Simulation summary

Task: estimate the rev-vdW-DF2 result for the band of the Si-O stretch of OH bonded to Si (mixed with the motion of the slab's own bonds; bend of OH bonded to Si; the higher in wavenumber of 2 such; 6 modes per cell) at the reacting site after the step O-H* + MoOCl4 → O-MoOCl3* + HCl on (101) surface of α-cristobalite SiO2 with 4.9 Q³ silanols/nm² (1.6 nm² surface cell) (remark: the product may have lower forms).
Answer: mean length of the bonds involved in the stretch 1.635 Å